Simulation summary

Calculations on an ordered monolayer of the thiol C6H6S (R-SH → RS* + ½ H2, R = phenyl) on bare Ru(0001) with optB88-vdW on rev-vdW-DF2 geometries (remark: not checked against measurements; a small difference, which magnifies errors; at one density or more, a ring has leant over, and binds through its carbons) yield an energy change per molecule added on taking the packing density from 3.97 to 4.54 per nm² (negative if energy is released) of -2.0 eV.
With optB88-vdW on rev-vdW-DF2 geometries, we obtain for an ordered monolayer of the phosphonic acid C18H39O3P (R-PO(OH)2 → RPO3H* + ½ H2, R = octadecyl) on unmodified rhodium (111) (remark: not checked against measurements; a small difference, which magnifies errors) an energy change per molecule added on taking the packing density from 3.22 to 4.02 per nm² (negative if energy is released) of -4.4 eV and an energy change per molecule added on taking the packing density from 4.02 to 4.60 per nm² (negative if energy is released) of -3.8 eV.
Calculations on an ordered monolayer of the sulfonic acid C18H38O3S (R-SO3H → RSO3* + H*, R = octadecyl, H* on a surface anion) on pristine (101̄0) surface of wurtzite ZnO with BEEF-vdW on rev-vdW-DF2 geometries (remark: not checked against measurements; a small difference, which magnifies errors) yield an energy change per molecule added on taking the packing density from 2.39 to 2.98 per nm² (negative if energy is released) of -4.0 eV and an energy change per molecule added on taking the packing density from 2.98 to 3.98 per nm² (negative if energy is released) of -2.9 eV.
With rev-vdW-DF2, we obtain for an ordered monolayer of the sulfonic acid C6H6O3S (R-SO3H → RSO3* + H*, R = phenyl, H* on a surface anion) on adsorbate-free rutile-type GeO₂(110) (remark: not checked against measurements; sensitive to the slab's thickness; a small difference, which magnifies errors; at one density or more, not every molecule is bonded to the surface; at one density or more, protons moved, so the layer isn't quite the equation's product) an energy change per molecule added on taking the packing density from 3.74 to 4.20 per nm² (negative if energy is released) of 0.3 eV.
Calculations on an ordered monolayer of the amine C6H7N (R-NH2 → RNH2*, R = phenyl) on bare monoclinic ZrO2(-111) with rev-vdW-DF2 (remark: not checked against measurements; a small difference, which magnifies errors) yield an energy change per molecule added on taking the packing density from 2.25 to 4.51 per nm² (negative if energy is released) of -0.8 eV.
With rev-vdW-DF2, we obtain for an ordered monolayer of the alkyne C12H5F17 (Si-H* + R-C≡CH → Si-CH=CHR*, R = 1H,1H,2H,2H-perfluorodecyl) on Si(110), with one H on each top Si atom (remark: not checked against measurements; a small difference, which magnifies errors) an energy change per molecule added on taking the packing density from 2.39 to 3.19 per nm² (negative if energy is released) of -2.6 eV.
Calculations on an ordered monolayer of the carboxylic acid C9H18O2 (R-COOH → RCOO* + H*, R = octyl, H* on a surface anion) on bare tetragonal SrTiO3(001), TiO2-ended with r2SCAN+rVV10 on rev-vdW-DF2 geometries (remark: not checked against measurements; a small difference, which magnifies errors) yield an energy change per molecule added on taking the packing density from 3.30 to 4.95 per nm² (negative if energy is released) of -1.7 eV.
With optB88-vdW on rev-vdW-DF2 geometries, we obtain for an ordered monolayer of the carboxylic acid C7H6O2 (R-COOH → RCOO* + H*, R = phenyl, H* on a surface anion) on adsorbate-free rutile-type TiO₂(110) (remark: not checked against measurements; sensitive to the slab's thickness; a small difference, which magnifies errors; at one density or more, not every molecule is bonded to the surface; at one density or more, protons moved, so the layer isn't quite the equation's product) an energy change per molecule added on taking the packing density from 3.49 to 5.23 per nm² (negative if energy is released) of -1.5 eV.
With BEEF-vdW on rev-vdW-DF2 geometries, we obtain for an ordered monolayer of the alkyne C6H10 (R-C≡CH → RCC* + ½ H2, R = butyl) on unmodified iridium (111) (remark: not checked against measurements; a thicker slab probably binds a little more strongly; a small difference, which magnifies errors) an energy change per molecule added on taking the packing density from 3.93 to 4.49 per nm² (negative if energy is released) of -0.4 eV and an energy change per molecule added on taking the packing density from 4.49 to 5.24 per nm² (negative if energy is released) of -0.8 eV.
Calculations on an ordered monolayer of the thiol C6H6S (R-SH → RS* + ½ H2, R = phenyl) on bare ZrN(100) with r2SCAN+rVV10 on rev-vdW-DF2 geometries (remark: not checked against measurements; a small difference, which magnifies errors) yield an energy change per molecule added on taking the packing density from 3.18 to 3.82 per nm² (negative if energy is released) of -1.5 eV and an energy change per molecule added on taking the packing density from 3.82 to 4.77 per nm² (negative if energy is released) of -1.5 eV.
Calculations on an ordered monolayer of the thiol C4H10S (R-SH → RS* + ½ H2, R = butyl) on unmodified titanium (0001) with BEEF-vdW on rev-vdW-DF2 geometries (remark: not checked against measurements; r2SCAN+rVV10's magnetism here may be an artefact; a small difference, which magnifies errors; at one density or more, without spin, though the layer may be magnetic) yield an energy change per molecule added on taking the packing density from 3.85 to 4.49 per nm² (negative if energy is released) of -1.9 eV and an energy change per molecule added on taking the packing density from 4.49 to 5.39 per nm² (negative if energy is released) of -2.6 eV.
With rev-vdW-DF2, we obtain for an ordered monolayer of the carboxylic acid C12H25NO2 (R-COOH → RCOO* + ½ H2, R = 11-aminoundecyl) on unmodified platinum (111) (remark: not checked against measurements; a small difference, which magnifies errors) an energy change per molecule added on taking the packing density from 3.75 to 4.28 per nm² (negative if energy is released) of -1.1 eV and an energy change per molecule added on taking the packing density from 4.28 to 5.00 per nm² (negative if energy is released) of -1.1 eV.
With optB88-vdW on rev-vdW-DF2 geometries, we obtain for an ordered monolayer of the carboxylic acid C13H10O2 (R-COOH → RCOO* + ½ H2, R = biphenyl-4-yl) on unmodified copper (100) (remark: not checked against measurements; a small difference, which magnifies errors) an energy change per molecule added on taking the packing density from 3.94 to 4.51 per nm² (negative if energy is released) of -2.3 eV and an energy change per molecule added on taking the packing density from 4.51 to 5.26 per nm² (negative if energy is released) of -1.5 eV.
With r2SCAN+rVV10 on rev-vdW-DF2 geometries, we obtain for an ordered monolayer of the thiol C2H6S (R-SH → RS* + ½ H2, R = ethyl) on unmodified aluminum (111) (remark: not checked against measurements; a thicker slab binds a little more weakly; a small difference, which magnifies errors) an energy change per molecule added on taking the packing density from 3.63 to 4.15 per nm² (negative if energy is released) of -0.8 eV and an energy change per molecule added on taking the packing density from 4.15 to 4.84 per nm² (negative if energy is released) of -1.3 eV.
Calculations on an ordered monolayer of the alcohol C10H5F17O (R-OH → RO* + ½ H2, R = 1H,1H,2H,2H-perfluorodecyl) on unmodified tantalum (110) with rev-vdW-DF2 (remark: not checked against measurements; a small difference, which magnifies errors) yield an energy change per molecule added on taking the packing density from 2.61 to 3.26 per nm² (negative if energy is released) of -3.2 eV and an energy change per molecule added on taking the packing density from 3.26 to 3.72 per nm² (negative if energy is released) of -1.8 eV.
Calculations on an ordered monolayer of the sulfonic acid C18H38O3S (R-SO3H → RSO3* + H*, R = octadecyl, H* on a surface anion) on bare hexagonal La2O3(0001) with r2SCAN+rVV10 on rev-vdW-DF2 geometries (remark: not checked against measurements; a small difference, which magnifies errors; at one density or more, includes a rearrangement of the surface) yield an energy change per molecule added on taking the packing density from 2.99 to 3.74 per nm² (negative if energy is released) of -4.2 eV and an energy change per molecule added on taking the packing density from 3.74 to 4.99 per nm² (negative if energy is released) of -0.8 eV.
With rev-vdW-DF2, we obtain for an ordered monolayer of the carboxylic acid C12H25NO2 (R-COOH → RCOO* + ½ H2, R = 11-aminoundecyl) on unmodified gold (111) (remark: not checked against measurements; without the herringbone reconstruction; a small difference, which magnifies errors) an energy change per molecule added on taking the packing density from 3.92 to 4.58 per nm² (negative if energy is released) of -0.6 eV and an energy change per molecule added on taking the packing density from 4.58 to 5.49 per nm² (negative if energy is released) of -1.3 eV.
With optB88-vdW on rev-vdW-DF2 geometries, we obtain for an ordered monolayer of the amine C12H27N (R-NH2 → RNH2*, R = dodecyl) on bare α-Al2O3(1-102) (remark: not checked against measurements; a small difference, which magnifies errors) an energy change per molecule added on taking the packing density from 2.74 to 4.11 per nm² (negative if energy is released) of -3.3 eV.
With rev-vdW-DF2, we obtain for an ordered monolayer of the carboxylic acid C9H18O2 (R-COOH → RCOO* + ½ H2, R = octyl) on bare tetragonal W2N(001), of the β-Mo2N type (remark: not checked against measurements; the uncoated surface has a lower, rebuilt form; a small difference, which magnifies errors) an energy change per molecule added on taking the packing density from 3.64 to 5.46 per nm² (negative if energy is released) of -3.7 eV.
Calculations on an ordered monolayer of the carboxylic acid C11H5F17O2 (R-COOH → RCOO* + ½ H2, R = 1H,1H,2H,2H-perfluorodecyl) on clean θ-TaN(0001) (Ta-terminated) with rev-vdW-DF2 (remark: not checked against measurements; the uncoated surface has a lower, rebuilt form; a small difference, which magnifies errors; at one density or more, a carboxylate has bent over, and binds through its carbon too) yield an energy change per molecule added on taking the packing density from 2.69 to 3.36 per nm² (negative if energy is released) of -4.4 eV and an energy change per molecule added on taking the packing density from 3.36 to 3.84 per nm² (negative if energy is released) of -1.1 eV.
With rev-vdW-DF2, we obtain for an ordered monolayer of the carboxylic acid C12H24O3 (R-COOH → RCOO* + H*, R = 11-hydroxyundecyl, H* on a surface anion) on clean monoclinic HfO₂(001) (remark: not checked against measurements; the surface may rebuild to a lower form; a small difference, which magnifies errors; at one density or more, includes a rearrangement of the surface) an energy change per molecule added on taking the packing density from 2.53 to 3.79 per nm² (negative if energy is released) of -3.1 eV.
Calculations on an ordered monolayer of the alcohol C8H18O (R-OH → RO* + ½ H2, R = octyl) on bare (100)-oriented TiN surface with r2SCAN+rVV10 on rev-vdW-DF2 geometries (remark: not checked against measurements; a small difference, which magnifies errors) yield an energy change per molecule added on taking the packing density from 3.20 to 3.74 per nm² (negative if energy is released) of -2.6 eV and an energy change per molecule added on taking the packing density from 3.74 to 4.48 per nm² (negative if energy is released) of -2.0 eV.
Calculations on an ordered monolayer of the carboxylic acid C12H24O3 (R-COOH → RCOO* + ½ H2, R = 11-hydroxyundecyl) on bare (110)-oriented RuAl surface with r2SCAN+rVV10 on rev-vdW-DF2 geometries (remark: not checked against measurements; r2SCAN+rVV10's magnetism here may be an artefact; a small difference, which magnifies errors) yield an energy change per molecule added on taking the packing density from 3.19 to 3.99 per nm² (negative if energy is released) of -2.5 eV and an energy change per molecule added on taking the packing density from 3.99 to 5.32 per nm² (negative if energy is released) of -3.1 eV.
Calculations on an ordered monolayer of the alcohol C4H10O (R-OH → RO* + H*, R = butyl, H* on a surface anion) on uncoated beta-Ga₂O₃(010) with r2SCAN+rVV10 on rev-vdW-DF2 geometries (remark: not checked against measurements; the uncoated surface has a lower, rebuilt form; a small difference, which magnifies errors; at one density or more, includes a rearrangement of the surface) yield an energy change per molecule added on taking the packing density from 1.46 to 2.91 per nm² (negative if energy is released) of -2.1 eV and an energy change per molecule added on taking the packing density from 2.91 to 4.37 per nm² (negative if energy is released) of -1.8 eV.